CoAlSb$_{2}$Se$_{6}$ [P2$_{1}$/m] by r²SCAN+rVV10 -> density 5.87 g/cm³, energy above competing phases 21 meV/atom, cohesive energy 3.52 eV/atom
Cs3AuTe [Cmc21] by DFT (PBE) -> density 4.27 g/cm³, cohesive energy 2.22 eV/atom
Li$_{2}$BeH$_{4}$ [I4$_{1}$/a] by r2SCAN meta-GGA -> density 0.64 g/cm³, energy above competing phases 20 meV/atom, cohesive energy 2.67 eV/atom
SrNi$_{5}$Ge$_{3}$ [Cmcm] by r2SCAN meta-GGA -> density 7.39 g/cm³, energy above competing phases -30 meV/atom, cohesive energy 4.51 eV/atom, states at Fermi level 0.48 per eV per atom